Simulation summary

## HCO adsorbed on the Ru(10-15) surface at an ethylbenzene precoverage of 1.8 nm⁻², 1.69 nm² cell, PhEt: ethylbenzene
rev-vdW-DF2 results
net charge of the adsorbed species by Bader analysis: -0.56 e
ΔΦ (after minus before adsorption): 0.07 eV
maximum harmonic vibrational wavenumber of the adsorbate: 2755 1/cm

## SiH3(NMe2) adsorbed on a free monolayer of MoSe2, molecular adsorbate, areal density 0.66 nm⁻²
r2SCAN+rVV10 results
net charge of the adsorbed species by Bader partitioning: 0.00 e
shift in the local vacuum level above the surface upon adsorption: -0.14 eV

## H2 adsorbed on Ir(111) precovered with 5.8 N per nm², 1.03 nm² cell
rev-vdW-DF2 results
remark: a stray imaginary mode, so a lower structure may lie near
net charge of the adsorbed species by Bader analysis: 0.00 e
ΔΦ (after minus before adsorption): -0.05 eV
maximum harmonic vibrational wavenumber of the adsorbate: 4255 1/cm

## CH3O adsorbed on Mo(321) precovered with 1.2 C6H6 per nm², 1.67 nm² cell
rev-vdW-DF2 results
net charge of the adsorbed species by Bader analysis: -0.62 e
ΔΦ (after minus before adsorption): -0.13 eV
maximum harmonic vibrational wavenumber of the adsorbate: 2984 1/cm

## acac adsorbed on Al-terminated RuAl(100) precovered with 7.4 Al per nm², 1.61 nm² cell, acac: acetylacetonate
rev-vdW-DF2 results
net charge of the adsorbed species by Bader analysis: -2.57 e
ΔΦ (after minus before adsorption): -0.42 eV
maximum harmonic vibrational wavenumber of the adsorbate: 3067 1/cm

## OH on fluorinated monoclinic ZrO2(001) with F_br at 7.5 nm⁻², molecular adsorbate, areal density 0.93 nm⁻²
r2SCAN+rVV10 results
net charge of the adsorbed species by Bader partitioning: -0.25 e
shift in the local vacuum level above the surface upon adsorption: -0.26 eV
adsorbate magnetic moment, Hirshfeld spin analysis, magnitude: 0.58 μ_B

## atomic I adsorbed on Ru/Si-terminated CsCl-type RuSi(110) precovered with 7.2 Cl per nm², 0.97 nm² cell
rev-vdW-DF2 results
remark: the layer rearranges into a higher form than its reference, and a lower one may exist
net charge of the adsorbed species by Bader analysis: -0.16 e
ΔΦ (after minus before adsorption): 0.00 eV
maximum harmonic vibrational wavenumber of the adsorbate: 132 1/cm

## Rh(cyclo[CCHCHCHCH]) adsorbed on Al/Rh-terminated RhAl(110) precovered with 3.0 Cl per nm², 1.01 nm² cell
rev-vdW-DF2 results
net charge of the adsorbed species by Bader analysis: -1.41 e
ΔΦ (after minus before adsorption): -0.34 eV
maximum harmonic vibrational wavenumber of the adsorbate: 3101 1/cm

## incoming N atom adsorbed on Rh(211) with 9.4 NH per nm² already on the surface, surface cell area 1.07 nm²
rev-vdW-DF2 results
remark: the layer rearranges into a higher form than its reference, and a lower one may exist
net charge of the adsorbed species by Bader analysis: -0.71 e
ΔΦ (after minus before adsorption): 0.26 eV
maximum harmonic vibrational wavenumber of the adsorbate: 585 1/cm

## Al(iPr-amd)(C2H5) adsorbed on Al/Cu-terminated θ-CuAl2(101), iPr-amd: N,N'-diisopropylacetamidinate
rev-vdW-DF2 results
net charge of the adsorbed species by Bader analysis: 0.35 e
work function shift on adsorption at 1 adsorbate per 1.88 nm²: -0.96 eV
maximum harmonic vibrational wavenumber of the adsorbate: 3057 1/cm

## HBr adsorbed on the silicon-terminated (112) face of tetragonal MoSi2 already covered with 6.5 bromine atoms per square nanometer, surface cell area 1.24 nm²
rev-vdW-DF2 results
remark: the surface itself rearranges; the layer has a lower arrangement that the search missed
net charge of the adsorbed species by Bader analysis: -0.02 e
ΔΦ (after minus before adsorption): 0.16 eV
maximum harmonic vibrational wavenumber of the adsorbate: 2372 1/cm

## SiH3 adsorbed on Si-terminated MnP-type RhSi(011) (axes b < a < c) precovered with 20.2 Rh per nm², 1.58 nm² cell
rev-vdW-DF2 results
net charge of the adsorbed species by Bader analysis: 0.52 e
ΔΦ (after minus before adsorption): -0.05 eV
maximum harmonic vibrational wavenumber of the adsorbate: 2116 1/cm

## SiCl3/Si-covered δ-Ni2Si(100) (b < a < c, Ni-terminated, 15.3 Si/nm²), surface cell area 1.05 nm²
rev-vdW-DF2 results
net charge of the adsorbed species by Bader analysis: -0.32 e
ΔΦ (after minus before adsorption): 0.37 eV
maximum harmonic vibrational wavenumber of the adsorbate: 531 1/cm

## adsorbed CF2 on a bare α-Al2O3 (1-102) surface, molecular adsorbate, areal density 0.82 nm⁻²
r2SCAN+rVV10 results
remark: at best metastable, as a reacted form is lower in r2SCAN+rVV10; a bond of the surface opens
net charge of the adsorbed species by Bader partitioning: -0.27 e
shift in the local vacuum level above the surface upon adsorption: 0.74 eV

## Si2Cl6 adsorbed on Co-precovered (5.4 nm⁻²) Si-terminated CoSi2(111), surface cell area 1.12 nm²
rev-vdW-DF2 results
net charge of the adsorbed species by Bader analysis: -0.13 e
ΔΦ (after minus before adsorption): -0.67 eV
maximum harmonic vibrational wavenumber of the adsorbate: 569 1/cm

## SiHCl3 adsorbed on Si-terminated NbSi2(10-12) precovered with 9.1 Cl per nm², 1.53 nm² cell
rev-vdW-DF2 results
remark: the surface itself rearranges; the layer rearranges into a lower form than its reference; an adsorbed state may be short-lived; the layer has a lower arrangement that the search missed; the search may have missed a lower arrangement of the layer; may include a further rebuilding of the surface
net charge of the adsorbed species by Bader analysis: 0.00 e
ΔΦ (after minus before adsorption): 0.18 eV
maximum harmonic vibrational wavenumber of the adsorbate: 2253 1/cm

## PtCl2(CO)2 adsorbed on Si-terminated PtSi(011) (axes b < a < c) carrying 5.7 preadsorbed I per nm², surface cell area 1.58 nm²
rev-vdW-DF2 results
remark: the surface itself rearranges; it may split as it lands
net charge of the adsorbed species by Bader analysis: -0.05 e
ΔΦ (after minus before adsorption): 0.03 eV
maximum harmonic vibrational wavenumber of the adsorbate: 2123 1/cm

## Zr(CH3)2 on aluminum-terminated D0₂₃-structured ZrAl3(110)
rev-vdW-DF2 results
net charge of the adsorbed species by Bader analysis: -0.36 e
work function shift on adsorption at 1 adsorbate per 1.47 nm²: -0.52 eV
maximum harmonic vibrational wavenumber of the adsorbate: 2972 1/cm

## BF3(ads) on bare monoclinic-phase HfO2(001), molecular adsorbate, areal density 0.95 nm⁻²
r2SCAN+rVV10 results
remark: partly dissociated, with a bond stretched by over 18%; the surface is metastable, as it has a lower form; at best metastable, as a reacted form is lower in r2SCAN+rVV10; a bond of the surface opens
net charge of the adsorbed species by Bader partitioning: 0.00 e
shift in the local vacuum level above the surface upon adsorption: 0.58 eV

## CH3NC(CH2)N adsorbed on Al-terminated NiAl(100)
rev-vdW-DF2 results
net charge of the adsorbed species by Bader analysis: -2.41 e
work function shift on adsorption at 1 adsorbate per 1.0 nm²: -0.25 eV
maximum harmonic vibrational wavenumber of the adsorbate: 3069 1/cm

## adsorbed atomic Cl on Si-terminated Mo3Si(110) precovered with 5.9 × 10¹⁴ I atoms/cm², surface cell area 1.35 nm²
rev-vdW-DF2 results
net charge of the adsorbed species by Bader analysis: -0.74 e
ΔΦ (after minus before adsorption): 0.11 eV
maximum harmonic vibrational wavenumber of the adsorbate: 260 1/cm

## SiH2(NHtBu)2 adsorbed on Ge(100)-(2×1), with one OH and one H on each dimer, and every OH on the same side of the row, molecular adsorbate, areal density 0.39 nm⁻²
r2SCAN+rVV10 results
remark: at best metastable, as a reacted form is lower in r2SCAN+rVV10
net charge of the adsorbed species by Bader partitioning: 0.06 e
shift in the local vacuum level above the surface upon adsorption: -0.09 eV

## AlI3 adsorbed on Al/Co-terminated CoAl(110) precovered with 6.6 CO per nm², 0.91 nm² cell
rev-vdW-DF2 results
net charge of the adsorbed species by Bader analysis: 0.41 e
ΔΦ (after minus before adsorption): 0.00 eV
maximum harmonic vibrational wavenumber of the adsorbate: 413 1/cm

## RuO4 on an otherwise clean Ni(111) surface, molecular adsorbate, areal density 1.20 nm⁻²
r2SCAN+rVV10 results
net charge of the adsorbed species by Bader partitioning: -2.04 e
change in surface work function due to the adsorbate: 0.49 eV
adsorbate magnetic moment, Hirshfeld spin analysis, magnitude: 0.46 μ_B